{"formula": "SiO2 (amorphous, OH surface density 4.1/nm²)", "case": "etch step (*O)2Si(OH)2 + H2O(g) → (*O)Si(OH)3 + *OH (H2O breaking the Si-O back bond; once the site has reacted with 1 H2O), reaction site: Si, initial bonds to O: 1.61, 1.63, 1.63 and 1.63 Å, bond broken: 1.63 Å, cell area: 1.45 nm²", "xc": "RPBE//r2SCAN+rVV10", "remark": "r2SCAN+rVV10 missed its lab check on barriers; one patch of a glass that a learned potential made; one site of one small amorphous model; the surface is metastable, as it has a lower form", "intrinsic activation barrier (referenced to the adsorbed reactants) [eV]": 1.86, "ΔE‡ measured from the separated reactants [eV]": 1.50, "ΔE‡_rev [eV]": 1.55}